At the optB88-vdW level, Ga₂CoO₆ (space group Pnnm) (spins alternating (001) planes) shows an electronic DOS in a window of about ±0.4 eV centered on the Fermi energy of 0.582 states/eV per atom and a largest single-site spin moment (m_max) of 1.062 μ_B.
At the optPBE-vdW level, GaBa (space group P-1) shows a volume per atom of 34 Å3/atom.
According to DFT (r2SCAN), AlGa₃BSb₅ (space group R3m) (+3% biaxial strain in the (0001) plane, other dimensions held) has an average nearest-neighbor distance ⟨dNN⟩ of 2.593 Å, a minimum first-shell coordination distance d_min of Ga of 2.671 Å and a longest Ga–X distance (X = first-shell neighbor) of 2.674 Å.
At the TM level, NiV₂HfSi₂ (space group R-3m) (on the lattice of TiV2NiSi2) shows an electronic DOS in a window of about ±0.2 eV centered on the Fermi energy of 0.950 states/eV per atom.